DFT results

According to DFT (r2SCAN), the 11 O atoms (those within 4 Å of the defect) at an O vacancy (charge +2; the missing O was bonded to 1 Ga and 3 Zn; nearest metals Zn at 2.0 Å, Zn at 2.5 Å, Zn at 2.7 Å, Ga at 2.8 Å and Ga at 3.1 Å) in amorphous In-Ga-Zn oxide (In:Ga:Zn = 1:3:6) (remark: not checked against measurements; a learned potential made the glass; includes a lasting rearrangement of the glass; without the cell's charged background, about 0.2 eV higher per unit of positive charge) has a mean O 1s binding energy shift in the initial-state approximation, relative to the same atoms without the defect of -0.17 eV.